A Si atom (in C3H9ClSbSeSi; bonded to 3 C and Se) of the adsorbed product of the step O-SbCl2* + Se(SiMe3)2 → O-SbCl(Se(SiMe3))* + SiMe3Cl (earlier: SbCl3 binds at O-H and loses Cl as HCl) on α-cristobalite SiO$_2$(101) surface with 4.9 single silanol groups per nm² (adsorbate coverage of 0.61 per nm²) was studied in r2SCAN on r2SCAN+rVV10 geometries (remark: the product may have lower forms), where its Q$_{Bader}$ of Si (ground state) equals 2.67 e.
Within ωB97M-V//ωB97X-D3(BJ), gas-phase SiH$_2$Cl$_2$ activation by Pt(CH$_3$)$_2$(CO)$_2$ through oxidative addition to yield PtH(SiHCl$_2$)(CH$_3$)$_2$(CO)$_2$ (remark: this method missed its lab check on activation energies) is found to have a ΔH‡(298 K) relative to separated reactants on the singlet surface of 72.8 kJ mol⁻¹.
isolated Ta(ads) at step B (triangular microfacet) of Ir(111) was studied in PBEsol (remark: the same calculation in r2SCAN+rVV10 missed its lab check on barriers), where its terrace migration energy for hopping, upper terrace equals 0.558 eV, its diffusion barrier for hopping along the lower step edge equals 0.867 eV, its E$_{hop}$ for descent over the step (from the upper edge) equals 1.009 eV, its step-edge (Ehrlich–Schwoebel) barrier for interlayer hopping, descent saddle minus terrace saddle equals 0.531 eV, its activation energy for step descent via the exchange mechanism, starting at the upper edge equals 0.480 eV and its Ehrlich–Schwöbel barrier via atomic exchange (saddle-point energy at the step minus that on the terrace) equals 0.002 eV.
Within ωB97X-D3(BJ), gaseous MnEt(CO)5⁻ (doublet, anion of: pentacarbonyl(ethyl)manganese) is found to have a minimum Hirshfeld spin population of an individual coordinated CO of 0.00 and a max. Hirshfeld spin population per carbonyl ligand of 0.45.
The band of the Ga-O stretch of O bonded to two Ga and two Zn (one mode per cell) at the reacting site before the step O-H* + O-ZnEt* → (O)2Zn* + C2H6 (earlier: ZnEt2 binds at O-H and loses Et as C2H6) on InGaZnO$_4$ (amorphous, surface OH: 6.9 nm⁻²) (supercell cross-section 1.2 nm²) was studied in r2SCAN+rVV10 (remark: not checked against measurements; one small patch, and a learned potential made the glass; less sure, as it couples to atoms that were held), where its IR band intensity per simulation cell (electric field along the surface normal) equals 17 km/mol.
Within r2SCAN molecular dynamics, the recoil ejection of HfF from the surface of rearranged form of amorphous HfO2 with F, then modified (O replaced by 2 F: 1.7 per nm²) (outward-normal kick to the whole HfF group, 1 Hf-O and 6 Hf-F bonds to the surface, Hf 1.76 Å below the highest atom, 1.19 nm² cell, 0 K) (remark: not checked against measurements; a learned potential made the glass) is found to have an estimated final outward KE of escaped HfF$_5$ following a recoil of 18.57 eV of 2.92 eV and an estimated final outward KE of escaped HfF$_4$ following a recoil of 30.95 eV of 13.83 eV.
A gold substitutional on lanthanum in hexagonal lanthanum oxide was studied in HSE06 (remark: spin-orbit coupling matters here, and is left out; less sure for a partly filled d or f shell; r2SCAN misplaces the host's 4f levels; the host's gap may be too narrow), where its charge-state transition level (0/2−) referenced to the VBM equals 2.23 eV, its charge-state transition level (0/2−) under the CBM equals 3.00 eV, its charge-state transition level (2−/4−) referenced to the VBM equals 3.88 eV and its charge-state transition level (2−/4−) under the CBM equals 1.35 eV.
Within RPBE, Br bound to a monovacancy in cubic Co (cobalt) (Fm$\bar{3}$m, #225) (FM, Br coordinated by 12 Co) is found to have a Bader charge on Br of -0.47 e, a QTAIM atomic basin volume of Br of 16.5 Å3, a Br magnetic moment of 0.13 μB and a change in total magnetic moment relative to the perfect crystal of -2.1 μB.
Within HSE06 at r2SCAN's lattice, Al on Y's site next to interstitial O in cubic Y2O3 (Ia-3) (charge 0, C1 symmetry, local vibrational mode: the highest of 2, mainly a stretch of O-O) (remark: its lab check passed, but had no case like this) is found to have a harm. freq. of 974 cm^-1.
An interstitial argon atom in cubic Mo$_3$Al (Pm$\bar{3}$n, #223) (p(Ar) = 1 bar, compound formation neglected) was studied in PBEsol on rescaled r2SCAN geometries (remark: not checked against measurements), where its common logarithm of the equilibrium Ar-to-host atom ratio in solid solution at 100 °C equals -169.5, its common logarithm of the equilibrium Ar-to-host atom ratio in solid solution at 400 °C equals -97.1 and its common logarithm of the equilibrium Ar-to-host atom ratio in solid solution at 800 °C equals -63.5.
gaseous C6HF5 (name: pentafluorobenzene) was studied in binary-encounter-Bethe (BEB) theory on G0W0 levels//ωB97X-D3(BJ) (remark: not checked against measurements), where its ⟨σ$_{ion}$ v⟩ for Maxwellian electrons at kT_e = 2 eV equals 2e-16 m³/s, its ⟨σ$_{ion}$ v⟩ for Maxwellian electrons at kT_e = 3 eV equals 1.7e-15 m³/s, its ⟨σ$_{ion}$ v⟩ for Maxwellian electrons at kT_e = 5 eV equals 1.3e-14 m³/s and its ⟨σ$_{ion}$ v⟩ for Maxwellian electrons at kT_e = 10 eV equals 7.8e-14 m³/s.
Argon trapped by the nitrogen vacancy in orthorhombic MoN (molybdenum mononitride) (Pnma, #62) (6 Mo and 8 N around the argon atom) was studied in r2SCAN (remark: not checked against measurements; the small cell strains the interstitial, raising its energy), where its interstitial Ar–vacancy binding energy without zero-point correction (positive = attractive) equals 4.08 eV and its binding energy E$_b$ between the vacancy and the Ar interstitial (zero-point vibrations included, positive if binding is favourable) equals 4.08 eV.
Within PBEsol ΔSCF on r2SCAN+rVV10 geometries, a Cl atom (bonded to Ti of the surface; one of 3 alike) of reacted PCl3 (split into P (on Si and Ti) and 3 × Cl (on Ti)) on clean C54 TiSi$_2$(001) surface (adsorbate coverage of 0.64 per nm²) (remark: not checked against measurements; the thin slab distorts; the surface is metastable, as it has a lower form; other products may be lower) is found to have a BE(Cl 2p3/2) + Φ(adsorbate-free surface) − BE(Cl 2p3/2, Cl bonded to P in PCl$_3$ gas) of -4.60 eV.
initially bare α-Al2O3(0001), after replacing 2.9 O per nm² by S (1.37 nm^2 surface supercell) was studied in r2SCAN+rVV10 (remark: a rebuilt layer, which a real surface needn't reach), where its average Bader charge, before surface modification, on surface Al atoms that receive 1 added S equals 2.57 e, its average Bader charge on surface Al atoms with 1 added S, after surface modification equals 2.53 e, its average initial length of the Al–O back bonds left unbroken by the modification, for surface Al atoms that bond to 1 added S equals 1.779 angstrom and its avg. Al-O back bond length, modified surface, intact bonds, surface Al with 1 added S equals 1.822 angstrom.
Within HSE06, N-vacancy defect near the interface between Si$_2$N$_2$O and Si(001) (0.4 Å from interface 1 in a-Si$_2$N$_2$O, coordinated by 3 Si) (remark: one site in one model) is found to have a net spin magnetic moment in charge state -1 of 0.00 μB and a nearest Si–Si spacing across the vacancy for q = -1 of 2.42 angstrom.
Within r2SCAN, vacancy-mediated platinum diffusion on the tantalum sublattice in WC-type tantalum nitride (path: the lowest for long-range travel within one plane) (remark: not checked against measurements) is found to have an activation barrier for hopping of 3.37 eV, a volume of migration, defined as +∂E$_m$/∂p of 2.8 Å3, a strain derivative of the migration barrier for biaxial strain in the (001) plane (tensile positive) of -163 meV/%, a min. dE_m/dε over orientations (uniaxial stress ∥ [100], tensile ε > 0) of -95 meV/% and a highest change in migration barrier per unit tensile strain over all orientations, uniaxial stress along [100] of 18 meV/%.